* H₂Si₂O₃ (R3m, #160): r2SCAN+D4 density 1.68 g/cm³, energy above competing phases 59 meV/atom [measured: H2Si2O3 (R-3): density 1.88 g/cm³ (293 K)]
* NiGaSi (R-3m): r2SCAN meta-GGA density 6.28 g/cm³, energy above competing phases -4 meV/atom, cohesive energy 4.43 eV/atom, states at Fermi level 0.29 per eV per atom
* HAsO3 (C2/c): rev-vdW-DF2 density 4.23 g/cm³, energy above competing phases 9 meV/atom
* Er₈Os₅Cu₃ (P4/mmm, #123): r2SCAN meta-GGA density 13.37 g/cm³, energy above competing phases 33 meV/atom, states at Fermi level 0.37 per eV per atom
* Li₄O(OH)₂ (I4/mmm, #139): optB86b-vdW density 1.69 g/cm³, energy above competing phases 14 meV/atom
* CuRh₂O₄ (I4₁/amd, #141): r2SCAN meta-GGA density 7.27 g/cm³, energy above competing phases 19 meV/atom, cohesive energy 4.59 eV/atom, states at Fermi level 0.33 per eV per atom
* Ba₂PbO₄ (Pbam, #55): DFT (PBEsol) density 7.39 g/cm³, energy above competing phases 44 meV/atom [measured: Ba2PbO4 (tetragonal, I4/mmm): density 7.34 g/cm³]
* AuAl₃P₂Te₂ (P4̄m2, #115): r2SCAN+rVV10 density 4.99 g/cm³, energy above competing phases 84 meV/atom, cohesive energy 3.85 eV/atom
* BaAgCuGeS₄ (C2, #5): r2SCAN meta-GGA density 4.58 g/cm³, energy above competing phases 21 meV/atom, cohesive energy 3.98 eV/atom
* NaSr₄GdAg₆(AsO₄)₆ (P1, #1): r2SCAN meta-GGA density 5.41 g/cm³, energy above competing phases 40 meV/atom
* B33 HfNi: r2SCAN meta-GGA density 12.32 g/cm³, energy above competing phases -75 meV/atom, cohesive energy 6.01 eV/atom, states at Fermi level 0.56 per eV per atom
* orthorhombic W₂C: r2SCAN meta-GGA density 16.89 g/cm³, energy above competing phases 110 meV/atom, cohesive energy 7.86 eV/atom, states at Fermi level 0.45 per eV per atom [measured: W2C (hexagonal close-packed, P63/mmc): density 17.2 g/cm³ (given as specific gravity); W2C (hexagonal): cohesive energy 8.44 eV per atom (atomization energy from thermochemical data at 298 K)]